[HSE06 on r2SCAN geometries] ZnS (F-43m), Cu on Zn's site at the S core of the 30° Shockley partial, Burgers vector 1/6⟨112⟩, line along ⟨110⟩, glide plane (111), core structure: glide set, unreconstructed, one defect per 15.2 Å of line (remark: not checked against measurements; includes the potential of a charged line, which depends on the cell): charge transition level ε(+1/-1) at the dislocation core, relative to the bulk VBM = 1.84 eV
[r2SCAN meta-GGA] Si (Fd-3m), Pd on Si's site at the perfect 60° dislocation, Burgers vector 1/2⟨110⟩, line along ⟨110⟩, glide plane (111), core structure: glide set, with a 5/7 ring and its core atoms paired along the line, one defect per 15.4 Å of line (remark: not checked against measurements): charge transition level ε(+1/0) in the bulk, relative to the VBM = 0.24 eV, charge transition level ε(0/-1) in the bulk, relative to the VBM = 0.66 eV
[r2SCAN meta-GGA] SiC (P63mc), Ga_Si at a 90° Si-core Shockley partial on the (0001) basal plane, 4H polytype, Burgers vector 1/3⟨1-100⟩, line along ⟨11-20⟩, glide plane (0001), core structure: glide set, with the single-period reconstruction, one defect per 12.3 Å of line (remark: not checked against measurements): charge transition level ε(+1/0) at the dislocation core, relative to the bulk VBM = 1.10 eV, charge transition level ε(0/-1) at the dislocation core, relative to the bulk VBM = 1.14 eV, charge transition level ε(0/-1) in the bulk, relative to the VBM = 0.13 eV
[r2SCAN meta-GGA] AlP (F-43m), Si substituting for P at the Al core of a 30° Shockley partial, Burgers vector 1/6⟨112⟩, line along ⟨110⟩, glide plane (111), core structure: glide set, with its core atoms paired along the line, one defect per 15.5 Å of line (remark: not checked against measurements; includes the potential of a charged line, which depends on the cell): charge transition level ε(+1/-1) at the dislocation core, relative to the bulk VBM = 1.39 eV
[r2SCAN meta-GGA] Ge (Fd-3m), interstitial C at the 30° Shockley partial, Burgers vector 1/6⟨112⟩, line along ⟨110⟩, glide plane (111), core structure: glide set, with its core atoms paired along the line, one defect per 16.1 Å of line (remark: not checked against measurements): charge transition level ε(+1/0) in the bulk, relative to the VBM = 0.17 eV
[r2SCAN meta-GGA] AlAs (F-43m), Mn_Al at the Al core of the perfect 60° dislocation, Burgers vector 1/2⟨110⟩, line along ⟨110⟩, glide plane (111), core structure: glide set, with a 5/7 ring and a single period, one defect per 16.1 Å of line (remark: not checked against measurements): charge transition level ε(+1/0) in the bulk, relative to the VBM = 0.06 eV, charge transition level ε(0/-1) in the bulk, relative to the VBM = 0.38 eV
[r2SCAN meta-GGA] BN (F-43m), B-site Ni at a perfect (undissociated) screw dislocation, b = 1/2⟨110⟩, line direction ⟨110⟩, lowest-energy core structure found, one defect per 10.2 Å of line (remark: not checked against measurements): charge transition level ε(0/-1) at the dislocation core, relative to the bulk VBM = 2.27 eV, charge transition level ε(+1/0) in the bulk, relative to the VBM = 0.15 eV, charge transition level ε(0/-1) in the bulk, relative to the VBM = 2.45 eV, charge transition level ε(-1/-2) in the bulk, relative to the VBM = 4.43 eV
[HSE06 on r2SCAN geometries] AlSb (F-43m), substitutional Zn on the Al site at the Al-core 30° Shockley partial, Burgers vector 1/6⟨112⟩, line along ⟨110⟩, glide plane (111), core structure: glide set, with its core atoms paired along the line, one defect per 17.5 Å of line (remark: not checked against measurements; includes the potential of a charged line, which depends on the cell): charge transition level ε(+1/-1) at the dislocation core, relative to the bulk VBM = 0.80 eV